| crystal | symmetry | system | theory | remark | result |
|---|---|---|---|---|---|
| InPSi₂ | Pmm2 | - | DD-r²SCANH with spin-orbit coupling | - | computed energy gap 1.26 eV |
| BaCdP₂Pb | R3̄m | - | DFT-r2SCAN | - | rigidity modulus 26 GPa; Young's modulus 64 GPa |
| BeO₄V₂ | I4₁/a | - | r²SCAN+U | - | net spin moment 0.00 μB per atom |
| FO | C2/c | (1 1 1) slab | r²SCAN+rVV10 | - | E_surf 0.13 J/m^2 |
| orthorhombic CaHfO₃ | Pnma | gap: G0W0, wavelength: 589, thickness: 500 | r²SCAN with independent particles and G0W0's gap, at long wavelengths | - | index of refraction n(λ → ∞) at the independent-particle level 1.91; zero-frequency birefringence at the independent-particle level 0.014 |
| AlNaSb₄ | Pnma | temperature: 300 | Boltzmann equation in PET-MAD, on a structure that the potential relaxed and DFT didn't | - | ratio of coherences' conductivity κ_C to total lattice thermal conductivity at 300 K (Boltzmann equation, machine-learned force field) 10.69 %; four-phonon scattering rate normalized to the total rate for heat-carrying phonons at 300 K (BTE with MLP force constants) 20.1 %; MFP below which phonons contribute 50% of κ_lat at 300 K (ML potential, BTE) 7.2 nm; aa component of the lattice thermal conductivity tensor at 300 K (phonon Boltzmann equation, ML interatomic potential) 0.47 W/mK; lattice thermal conductivity along the b axis at 300 K from the Boltzmann transport equation with a machine-learning potential 1.57 W/mK; κ_ph ∥ c (300 K, BTE, ML potential) 0.48 W/mK |
| CrTaO4 | P2/c | - | PBEsol+U, of the electrons alone, at long wavelengths | - | RI 2.468; refractive index anisotropy (Δn) 0.084 |
| Mg5Tl2Ga | I4/mcm | (112) surface | DFT-r2SCAN | - | work function Φ 3.80 eV |
| Au₃Cu₂Fe₃ | P4/mmm | (1 0 4) slab | DFT-r2SCAN | - | E_surf 1.48 J/m^2 |
| CdGeK₂Se₄ | I4̄2m | - | r²SCANh | - | low-frequency dielectric constant 8.5 |
| BIr₃Sc | Pm3̄m | gap: HSE06 | Meep, on r²SCAN | - | mask-induced best-focus difference between two pitches 7.9 nm; contrast for dense lines and spaces on the mask 94.4 % |
| N₄Tb₅Y | P3̄m1 | - | DFT-PBEsol | 4f moments left out; the magnetic order is undecided | largest site-resolved magnetic moment 0.35 Bohr magnetons; magnetic polarization J 0.00 T; absolute spin polarisation at the Fermi level 0.00 %; lowest energy among non-FM spin configurations, referenced to FM -1 meV per magnetic atom |